Calculated properties

## NaCa (P4/mmm)
DFT-PBEsol results
E_f: 0.08 eV atom⁻¹

## rocksalt LiF, +0.8% axial strain in the [001] direction
WC results
CBM effective mass: 0.88 mₑ

## hexagonal WMo3S8 (#187)
optB88-vdW results
remark: doubtful: it includes the strain energy of another functional's geometry
E_f: -1.11 eV atom⁻¹

## Sr2TiNbO6 (P4/mmm), +3% biaxial strain in the (001) plane
MACE-MPA-0 (machine-learned potential) results
E_strain: 22.98 meV atom⁻¹
half-trace of the in-plane stress tensor (compression negative): 8.899 GPa

## MnB2 (P6/mmm)
DFT-PBE results
remark: not the ground state; without LO-TO splitting
highest phonon wavenumber at q = 0 (without LO–TO splitting): 871 cm⁻¹

## tetragonal K2Ca2AsBi (#99)
DFT (LDA) results
average volume per atom: 34.5 Å³/atom

## tetragonal Sr2ZrTiO6 (#123), P4/mmm configuration, 33% heteroatomic pairs
rigid-ion Morse (force field) results
average volume per atom: 13.3 Å³/atom

## hexagonal Pb2SiC (#187)
rev-vdW-DF2 results
crystal density: 6.881 g/cm³
average nearest-neighbor distance: 2.466 Å
a-axis lattice constant: 4.271 Å
c lattice constant: 6.943 Å
average Pb-site bond length (3 nearest neighbors): 2.466 Å